{"formula": "Pt₃NiPd₂Si₄", "sg": "Amm2, #38", "xc": "LDA", "remark": "doubtful: it includes the strain energy of another functional's geometry", "energy of mixing from PdNi2Si2 and PdPt2Si2 in the P4/mbm structure [meV/atom]": 16.79}